Simulation summary

| Compound | Space group | Case | Functional | Remark | Result |
|---|---|---|---|---|---|
| W3MoCu2Al10 | P4/mmm | neutral W vacancy (next to 8 Al and 4 Cu), 32-atom cell | DFT-HSE06 | - | electronic density of states near the Fermi level (within about 0.4 eV) 0.149 states/eV per atom |
| PtAu4Ag | Cmc21 | (010) surface, 14.8 Å film | HISS | doubtful: it includes the strain energy of another functional's geometry | surface formation energy 1.0 J m-2 |
| Ti₃Te₂ | I4/mmm | - | r2SCAN+D3(BJ) | - | atomic volume 22 A^3/atom |
| L12 TiAl₃ | - | iridium substituting for aluminum (Ir_Al), 1 out of 24 | DFT-r2SCAN | - | energy of substitution -2.3 eV |
| In₆Se₃S₂ | C2/m | - | optB88-vdW | - | electronic density of states near the Fermi level (within about 0.4 eV) 0.221 states/eV per atom |
| LaYPd₅Ga₂ | P4/mmm | neutral lanthanum-on-yttrium antisite (La_Y), 36-atom supercell | r2SCAN+rVV10+SOC | - | electronic density of states near the Fermi level (within about 0.4 eV) 0.488 states/eV per atom |
| Sr₄AlGa₅ | Amm2 | - | BLYP | doubtful: it includes the strain energy of another functional's geometry | excess enthalpy over a mechanical mixture of Cmcm Sr₂Ga₃ and Cmcm Sr₂Al₃ -9.305 meV/atom |
| VPt₃Te₈ | P3̄m1 | neutral vacancy on the tellurium sublattice (v_Te) (site 1 of 4), 36-atom supercell | PBEsol+DMFT | - | largest screened d-shell local moment in the paramagnetic phase 2.602 Bohr magnetons; largest instantaneous d-shell moment m_inst 2.928 Bohr magnetons |
| Ga2SiTe | I-42d | - | vdW-DF-C09 | - | atomic volume 26 A^3/atom |
| beta-InSe | P6₃/mmc | iridium substituting for selenium (Ir_Se), 1 out of 16 | mBEEF | doubtful | total spin moment per cell 0.984 Bohr magnetons |
| V₅Cr₄Zn (101) surface | P4/mmm | film thickness 8.6 Å | DFT (LDA) | - | workfunction 3.9 eV |
| Ba2VO4 | P21/c | Se substituting for O (site 3 of 4), 1 in 16 | DFT-HSE06 | doubtful | computed widest gap in the density of states around E_F 2.153 eV |
| CsTl₄I₅ | Immm | - | DFT-PBEsol | - | atomic volume 43 A^3/atom |
| Hf₅IrGa₂ | Fmmm | - | DFT-PBEsol | - | electronic density of states near the Fermi level (within about 0.4 eV) 1.004 states/eV per atom |
| Au₂Ni₃Sn₂ | R3̄m | - | MACE-MPA-0 (machine-learned potential) | - | shear modulus (VRH average) 30.03 GPa; VRH-averaged elastic modulus E 83.45 GPa; C11 188.8 GPa; C12 129.2 GPa; C13 79.72 GPa; C33 186.0 GPa |
| CaPd₄In₂ | - | (100) film, thickness t ≈ 12 Å (ordered-cell indices), Mg substitution at the outermost Ca sites | DFT-HSE06 | - | computed electronic band gap 0.0 eV |